Simulation summary

r2SCAN+rVV10 run on 1L PtTe₂ in contact with AuIn₂ (111) finished: unrelaxed work of separation = 0.612 J/m², spacing = 2.69 Å, work function of the contact = 4.19 eV, change of vacuum level on adding the sheet = 0.312 eV
r2SCAN+rVV10 run on Ca₄Bi₂O (001) with an AlAs (110) overlayer finished: work of separation = 0.425 J/m², shortest distance across = 2.89 Å, interface dipole = 0.816 eV
r2SCAN+rVV10 run on tetragonal ZrO₂ (001) with a TiPtGe (100) overlayer finished: work of separation = 1.30 J/m², shortest distance across = 2.07 Å, interface dipole = 0.388 eV
r2SCAN+rVV10 run on Te₄O₉ (0001) with a HoTl (111) overlayer finished: shortest distance across = 2.13 Å, interface dipole = -1.01 eV
r2SCAN+rVV10 run on R3m MoS2(0001) on F-43m GaSb(111)A finished: work of separation = 0.198 J/m², shortest distance across = 3.06 Å, interface dipole = 0.566 eV
r2SCAN with hybrid band edges run on a-Ti₀.₈Ga₀.₂O₁.₉/GaN interface (remark: a learned potential made the glass) finished: hole barrier = 1.03 eV
r2SCAN+rVV10 with HSE06 band edges run on SiO₂ (101) [P4₁2₁2] with a Si (111) overlayer finished: valence offset (film less substrate) = 4.17 eV, conduction offset (film less substrate) = -2.27 eV [experiment: the interface of Si with SiO2 (amorphous): conduction band offset 3.15 eV (SiO2's edge is the higher, film, internal photoemission); the interface of SiO2 with Si: valence band offset 4.8 eV (Si's edge is the higher, amorphous SiO2 film)]
r2SCAN+rVV10 run on AlInAs₂ (100) [zincblende (110)] with a tetragonal HfO₂ (100) overlayer finished: work of separation = 1.26 J/m², shortest distance across = 1.72 Å, interface dipole = -2.47 eV
r2SCAN+rVV10 with HSE06 band edges run on TiAl (101) on an Al₂O₃ (011̄2) (corundum structure) substrate finished: electron barrier = 3.46 eV
r2SCAN+rVV10 with HSE06 band edges run on Ir (111) on a LaInO₃ (100) (orthorhombic perovskite structure) substrate finished: electron barrier = 1.86 eV
r2SCAN+rVV10 run on hexagonal CdS (101̄0) with a Ta (111) overlayer finished: shortest distance across = 2.41 Å, interface dipole = -0.521 eV
r2SCAN+rVV10 with HSE06 band edges run on tetragonal ZrO₂ (100) with a NiSi₃P₄ (102) overlayer finished: valence offset (film less substrate) = 4.65 eV, conduction offset (film less substrate) = -0.127 eV